Computed values

With r²SCAN, we obtain for Hf₄Al₃ (P6/mmm) a density of states within about 0.2 eV of the Fermi energy of 0.363 states/eV per atom.

Calculations on TaVSe₅ (I4mm) (at 1.5 GPa) with GGA-PBE yield a density of states within about 0.2 eV of the Fermi energy of 0.640 states/eV per atom and a maximum local spin moment of 0.000 μ_B.

Calculations on beta-Sn (I41/amd) (+2% biaxial strain in the (001) plane) with PBE+D3 yield a density of states within about 0.2 eV of the Fermi energy of 0.484 states/eV per atom and a mean carrier speed at the Fermi energy of 12.63 10⁵ m/s.

With GGA-PBEsol, we obtain for AgCuIn (Imm2) (at 3 GPa) a density of states within about 0.2 eV of the Fermi energy of 0.240 states/eV per atom and a mean carrier speed at the Fermi energy of 11.97 10⁵ m/s.

Calculations on Cu₆SnGa (Pmm2) with optB88-vdW yield a density of states within about 0.2 eV of the Fermi energy of 0.294 states/eV per atom.

Calculations on ZrHfCN (R3m) (using the ZrTaCN cell parameters) with LDA yield a density of states within about 0.2 eV of the Fermi energy of 0.222 states/eV per atom and a mean carrier speed at the Fermi energy of 8.975 10⁵ m/s.

With GGA-PBE, we obtain for WC-type MoN (P-6m2) a density of states within about 0.2 eV of the Fermi energy of 0.559 states/eV per atom and a mean carrier speed at the Fermi energy of 6.146 10⁵ m/s.

With GGA-PBE, we obtain for Cr3Si-type Nb₃Sb (uniaxially strained by -0.8% along [001]) (remark: doubtful) a density of states within about 0.2 eV of the Fermi energy of 0.487 states/eV per atom.

Calculations on RuVO4 (Cmmm) (at 5 GPa) with WC yield a density of states within about 0.2 eV of the Fermi energy of 0.613 states/eV per atom.

Calculations on Sn₂TiNbO₆ (P4/mmm) with GGA-PBE yield a density of states within about 0.2 eV of the Fermi energy of 0.280 states/eV per atom.

Calculations on Ca2BiTaO6 (P4/mmm) with TPSS (remark: doubtful) yield a density of states within about 0.2 eV of the Fermi energy of 0.107 states/eV per atom.

With rev-vdW-DF2, we obtain for TiSi₃C₃Sn (P3m1) a density of states within about 0.2 eV of the Fermi energy of 0.375 states/eV per atom, a spin polarisation near the Fermi level of 30.09 % and a maximum local spin moment of 0.205 μ_B.

Calculations on MnCoPb (F-43m) with LDA yield a density of states within about 0.2 eV of the Fermi energy of 1.009 states/eV per atom, a mean carrier speed at the Fermi energy of 2.566 10⁵ m/s, a spin polarisation near the Fermi level of -55.39 % and a maximum local spin moment of 3.172 μ_B.

With GGA-PBE, we obtain for RuMo (P3m1) (using the RuNi cell parameters) a density of states within about 0.2 eV of the Fermi energy of 0.880 states/eV per atom, a direction-averaged ωp of 7.251 eV, an unscreened plasma energy in the basal plane of 7.862 eV, a Drude plasma energy ħω_p along the c axis of 5.841 eV, a directionally averaged resistivity–mean free path product of 5.516 10⁻¹⁶ Ω m² and a basal-plane resistivity scaling figure of merit (ρ0λ) of 4.635 10⁻¹⁶ Ω m².

With LDA, we obtain for ZrC₂ (I4₁/amd) (using the ZrO₂ cell parameters) a density of states within about 0.2 eV of the Fermi energy of 0.469 states/eV per atom.

With GGA-PBE, we obtain for Fe₃GeS₄O (P-6m2) ((0001) plane strained biaxially by +2.4%) a density of states within about 0.2 eV of the Fermi energy of 0.944 states/eV per atom, a spin polarisation near the Fermi level of -58.81 %, a maximum local spin moment of 3.395 μ_B, an energy difference ΔE with respect to the unstrained lattice of 6.703 meV per atom and a mean in-plane normal stress in the tension-positive convention of 2.917 GPa.